DFT results

Within HSE06-D3(BJ)//r2SCAN+rVV10, tricarbonyl(cycloheptatriene)molybdenum adsorbed on a full inhibitor layer of trimethoxy(propyl)silane (bound by Si(nPr)(OMe)3 + H* → SiC5H13O2* + CH4O; 2.8 per nm²) on amorphous SiO2 with 4.1 OH/nm² (1.45 nm² supercell) (remark: not checked against measurements; one patch of a glass that a learned potential made; the slab has a lower form) is found to have an E_ads of the molecule (negative = bound) of -0.63 eV.